First-principles data

Crystal & System & Method & Remark & ¹⁷O C_Q [MHz] \\
\hline
amorphous InGaZnO4 & O atom (bonded to 3 Ga; to 1 In and 2 Ga without the defect; 2.89 Å from the defect) at interstitial H (charge -1; as H on metal; nearest metals In at 1.8 Å, Zn at 2.0 Å, Ga at 2.9 Å, Ga at 3.0 Å and Ga at 3.2 Å) & LAK on r2SCAN geometries & such values missed their lab check; a learned potential made the glass; usually not the lowest form at this charge; includes a lasting rearrangement of the glass & 4.88 \\